DFT results

The (10-10) surface of wurtzite AlN (space group P63mc) (film 5.4 angstroms in thickness) was studied in DFT-PBE, where its mean nearest-neighbour distance equals 1.807 Å, its film thickness (nucleus to nucleus) equals 3.539 Å and its minimum interatomic distance equals 1.784 Å.
The (010) surface of SnSi5 (space group Imm2) (17.8 Å layer with hydrogen surface passivation) was studied in PW91, where its EA equals 3.82 eV.
Within DFT-PBEsol, the (100) surface of OsSnS (space group Pmn21) (film 7.6 angstroms in thickness) is found to have a mean nearest-neighbour distance of 2.377 Å, a film thickness (nucleus to nucleus) of 6.234 Å and a minimum interatomic distance of 2.224 Å.
Within PW91, alpha-Ag3VO4 is found to have an E_f of -1.20 eV/atom.
A (101)-oriented slab of Th2Ag (thickness ≈ 9 Å) was studied in DFT (LDA), where its work function equals 3.61 eV.
Neutral Se on the Te site (Se_Te) in ordered HfSe1.5Te0.5 (space group P3m1) (24-atom supercell, referenced to the pure elements) was studied in MS2 (remark: doubtful: it includes the strain energy of another functional's geometry), where its ΔEf equals -0.86 eV.
The (11-20) surface of Cd2Zn3S3Te2 (space group R3m) (4.1 Å film) was studied in DFT-PBEsol, where its EA equals 3.30 eV.
An isolated sheet of HfZrSe2Te2 (space group Pm) (N = 2 layers) was studied in DFT (LDA) (remark: doubtful: differences from other cells or methods may come from unequal k-meshes, smearings or other settings), where its density of electronic states g(E) within roughly 0.2 eV on either side of the Fermi level equals 0.199 states/eV per atom.
Within DFT-PBE, the (010) surface of ordered WGe0.5Si1.5 (space group Amm2) (film 4.6 angstroms in thickness) is found to have a work function of 4.63 eV.
A neutral O-site vacancy (V_O) (site 4 of 4) in ordered Ge0.25Si0.75O2 (space group Pmmm) (supercell size: 36 atoms) was studied in DFT-PBE, where its average outward displacement of the defect's nearest neighbors equals -0.017 Å and its maximum host-atom displacement equals 0.086 Å.
Within PET-OMat-S+D3(BJ) (machine-learned potential), a neutral Hf-site vacancy (V_Hf) (next to 6 S) in Hf3S4Se2 (space group P-3m1) (36-atom supercell, referenced to the pure elements) is found to have a ΔEf of 9.17 eV.
Within DFT (LDA), the (110) surface of Heusler LiPd2Ge (space group Fm-3m) (8.5 Å film) is found to have a work function of 4.50 eV.
A neutral N-site vacancy (V_N) (site 3 of 3) in HfZrTiN3 (space group Imm2) (supercell size: 30 atoms) was studied in DFT-PBEsol, where its average outward displacement of the defect's nearest neighbors equals 0.067 Å and its maximum host-atom displacement equals 0.110 Å.
A neutral Se-on-Te antisite (next to 1 Bi and 2 Sb) in a sheet of Bi2Sb2SeTe5 (20-atom cell) was studied in PBE0@PBE (remark: doubtful), where its EA equals 4.27 eV.
Within DFT (r2SCAN), the (10-10) surface of WMoN2 (space group P-3m1) (7.3 Å film) is found to have a density of electronic states g(E) within roughly 0.2 eV on either side of the Fermi level of 0.357 states/eV per atom.
Al substituting for Si (site 2 of 4) in GeSi2C2Sn (space group P3m1) (1 in 12) was studied in DFT (r2SCAN), where its density of electronic states g(E) within roughly 0.4 eV on either side of the Fermi level equals 0.092 states/eV per atom.
Within DFT (r2SCAN), the (10-10) surface of Na2ThF6 (space group P-62m) (film 15.6 angstroms in thickness) is found to have a calculated lowest direct bandgap of 7.223 eV.
Within DFT-PBEsol, Cu2AlInW4O16 (space group C2) is found to have an electron effective mass m* of 1.61 m₀.
The (110) surface of TaRu2Al (space group P4/mmm) (film 8.7 angstroms in thickness) was studied in PET-OMAD-S (machine-learned potential), where its surface energy equals 2.58 J/m^2.
A sheet of TiSnS2Se2 (space group Cm) (1 layer) was studied in r2SCAN+D3(BJ), where its density of electronic states g(E) within roughly 0.2 eV on either side of the Fermi level equals 0.183 states/eV per atom.
Within DFT-PBEsol, the (111) surface of vacancy-ordered double perovskite Cs2SnCl6 (space group Fm-3m) (film 6.0 angstroms in thickness) is found to have an EA of 3.91 eV.
Within hybrid DFT (HSE06), a Bi atom occupying a Se lattice site (Bi_Se) in ordered Cd0.5Hg0.5Se (space group P-4m2) (doped with 6.25% bismuth) is found to have a total spin moment per cell of 3 μ_B and a largest on-site spin moment of 0.468 μ_B.
Within vdW-DF-C09, an isolated sheet of Bi4Sb2Te9 is found to have an E_vac − E_VBM of 5.23 eV.
Within DFT (r2SCAN), a neutral Bi-site vacancy (V_Bi) in Nb6BiSb (space group Pm-3) (supercell size: 32 atoms) is found to have a density of electronic states g(E) within roughly 0.4 eV on either side of the Fermi level of 0.786 states/eV per atom.
Within DFT-PBEsol, a Ti atom occupying a Zr lattice site (Ti_Zr) in C15 ZrZn2 (1 of 8 replaced) (remark: doubtful) is found to have a density of electronic states g(E) within roughly 0.4 eV on either side of the Fermi level of 0.966 states/eV per atom.
Within DFT-PBEsol, the (100) surface of Zr2Ga (space group I4/mcm) (6.6 Å film) is found to have a mean nearest-neighbour distance of 2.725 Å, a film thickness (nucleus to nucleus) of 4.602 Å and a minimum interatomic distance of 2.694 Å.
Within DFT (r2SCAN), an isolated sheet of CrPS4 (space group C2/m) (1-layer) is found to have a magnetic moment of 0.50 μB per atom.
Within PBE+D3(BJ), a neutral S-on-W antisite in NbWS3Se (space group P3m1) (24-atom cell, from the pure elements) is found to have a ΔEf of 5.25 eV.
Within revPBE+D3(BJ), P substituting for Se in Al2SeS (space group P-6m2) (12.5% P) is found to have a largest on-site spin moment of 0.123 μ_B.
The (100) surface of TiMo5 (space group P2/m) (film 5.5 angstroms in thickness) was studied in PET-OMat-S (machine-learned potential), where its surface energy equals 2.99 J/m^2.
Within DFT-PBE, orthorhombic NaO4Cl (space group Cmcm) is found to have a static relative permittivity of 5.8. As measured, it has a static permittivity of 5.76 (298 K, at 1 kHz).
Within DFT-PBE, YTaO4 (space group P21) is found to have a mean separation ⟨d⟩ between yttrium and its 7 closest neighbors of 2.318 Å.